Calculated properties

TiSi2O6 (C2), +1% biaxial strain in the (100) plane; PBEsol; lowest q = 0 optical phonon frequency ν_opt (minus sign if imaginary) 74.44 1/cm; orientationally averaged electronic relative permittivity ε_r,∞ 2.857; long-wavelength index of refraction (isotropic average) 1.690